Calculations on an m-HfO2 (101) slab in vacuum (P21/c, 5 cation layers) (clean surface) with r²SCAN+rVV10 (remark: not checked against measurements) yield a mean bond length in cation layer 1 (counted from the face with the higher vacuum level) of 2.028 Å, a mean bond length in cation layer 2 (counted from the face with the higher vacuum level) of 2.070 Å, a mean bond length in cation layer 3 (counted from the face with the higher vacuum level) of 2.135 Å, a mean bond length in cation layer 4 (counted from the face with the higher vacuum level) of 2.099 Å and a mean bond length in cation layer 5 (counted from the face with the higher vacuum level) of 2.023 Å.